Simulation summary

hexagonal GaN, fluorine–hydrogen defect pair (Fᵢ–Hᵢ), charge +1, spin 1/2, about C1 symmetry, nucleus: H with 1 N at 1.02 Å, part of the defect, 1.02 Å from the atom with the most spin by DD-PBE0 on HSE06 geometries (remark: a lower, rearranged state exists) -> isotropic ¹H hyperfine coupling a -48.6 MHz, axial ¹H hyperfine coupling b (A∥ = a + 2b) 27.2 MHz, net spin on the atom (in its Voronoi cell) 0.047 electrons
rutile GeO2 (space group P42/mnm), interstitial F, in the lowest form on its migration path by PBEsol (remark: a rival form or path lies close; not checked against measurements) -> lowest principal value of the elastic dipole (positive if it expands the crystal) (charge -1, Fermi level at the valence band top) 6.0 eV, middle principal value of the elastic dipole (positive if it expands the crystal) (charge -1, Fermi level at the valence band top) 9.6 eV, highest principal value of the elastic dipole (positive if it expands the crystal) (charge -1, Fermi level at the valence band top) 13.0 eV
amorphous Si₃N₄ with NH₂ and NH (rearranged configuration), one impact of a neutral 50 eV Ar atom, incident along the normal, on a line that passes 1.12 Å from N 4.2 Å below the top and 0.41 Å from Si 5.2 Å below the top, slab at 0 K, at the moment of the greatest force on the projectile by r2SCAN+rVV10 on r2SCAN geometries (remark: not checked against measurements; one trajectory, not a mean; a learned potential made the glass) -> potential energy (relative to the slab at rest and the projectile far away) 19.91 eV
substitutional Rh at the Ni site 2.1 Å below the Al/Ni-terminated NiAl(110) surface by r2SCAN+rVV10 on rescaled rev-vdW-DF2 geometries (remark: the same calculation in rev-vdW-DF2 missed its lab check on pure metals) -> substitution energy (Rh taken from solid Rh, Ni returned to ferromagnetic solid Ni) -0.71 eV, segregation energy (from the like site 4.2 Å deep, negative if this site is favored) 0.00 eV
Ru₂Si (space group Pnma), crystal structure from r2SCAN, cell edges b, a, c in order of increasing length by r2SCAN+SOC + Boltzmann transport with a constant relaxation time (remark: the same calculation in r2SCAN missed its lab check on Hall coefficients for a constant mean free path; a component's sign depends on the scattering that is assumed) -> ordinary weak-field Hall coefficient at 295 K (negative if electron-like) (field along a) 3.64 ×10⁻¹⁰ m³/C, ordinary weak-field Hall coefficient at 295 K (negative if electron-like) (field along b) 0.994 ×10⁻¹⁰ m³/C, ordinary weak-field Hall coefficient at 295 K (negative if electron-like) (field along c) 0.543 ×10⁻¹⁰ m³/C, ordinary weak-field Hall coefficient at 295 K (negative if electron-like) (averaged over directions) 1.73 ×10⁻¹⁰ m³/C
V_O in a-Ga-Zn-O (Ga:Zn = 5:1), 174-atom cell, configuration 6 by HSE06 (relaxed in HSE06) + transition-state theory with r2SCAN prefactors (remark: a learned potential made the glass; not checked against measurements) -> log10 of the defect's diffusivity in cm²/s (at 100 °C, Fermi level at the conduction band minimum, with trapping at charge 0) -36.0, log10 of the defect's diffusivity in cm²/s (at 200 °C, Fermi level at the conduction band minimum, with trapping at charge 0) -28.3, log10 of the defect's diffusivity in cm²/s (at 300 °C, Fermi level at the conduction band minimum, with trapping at charge 0) -23.2, log10 of the defect's diffusivity in cm²/s (at 400 °C, Fermi level at the conduction band minimum, with trapping at charge 0) -19.6
tetragonal perovskite PbTiO₃, titanium-site arsenic by DD-RSH-CAM -> distance from the As atom to its nearest neighbour, O (charge +1) 1.68 Å, displacement of the As atom from the lattice site (charge +1) 0.01 Å, distance from the As atom to its nearest neighbour, O (charge -1) 1.73 Å, displacement of the As atom from the lattice site (charge -1) 0.29 Å
bare Mo(110), trimethoxy(propyl)silane adsorbed, 1.12 nm² cell by r2SCAN+rVV10 (remark: the adsorbed molecule has a nearly broken bond) -> change in the cell's dipole moment on adsorption (positive if its positive end points outward) 0.82 e Å, change in work function on adsorption -1.35 eV, zero-point correction to the adsorption energy 0.00 eV, harmonic entropy of adsorption (250 °C, 1 bar) -258 J/(mol K)